Computed values

rhombohedral ordered Cd0.75Hg0.25S0.5Se0.5 [R3m, rhombohedral] / TASK / calculated VBM–CBM gap: 1.21 eV
trigonal germania [P-3m1, trigonal] / HSE06+D3(BJ) / calculated min. direct gap: 5.508 eV; vs experiment: GeO2 (rutile, P42/mnm): band gap 4.68 eV